Calculated properties

[r2SCAN] monoclinic Cu3Pt2Zn (space group P2_1/m, no. 11): Pt 5d projected DOS at the Fermi level (states/eV per Pt atom) = 0.30, Cu 3d projected DOS at the Fermi level (states/eV per Cu atom) = 0.13, Zn 3d projected DOS at the Fermi level (states/eV per Zn atom) = 0.012